## melt-quenched amorphous InGaZnO4 (quench rate 270 K/ps), O atom (neighbours Ga at 1.96 Å (which has 5 O), In at 2.08 Å (4 O), Zn at 2.24 Å (5 O), In at 2.26 Å (6 O); 3.51 Å from the defect) at an O vacancy (charge +1; the missing O was bonded to 2 In and 1 Ga; nearest metals In at 2.0 Å, In at 2.1 Å, Ga at 2.3 Å, Ga at 3.5 Å and In at 3.8 Å)
r²SCAN results
remark: not checked against measurements; a learned potential made the glass; this form is never the stable one in HSE06
¹⁷O isotropic hfcc: -50.8 MHz
smallest-magnitude principal component of the oxygen-17 hyperfine interaction: -34.3 MHz
¹⁷O hyperfine tensor eigenvalue of second-largest magnitude: -34.5 MHz
oxygen-17 principal hyperfine parameter A of largest magnitude: -83.4 MHz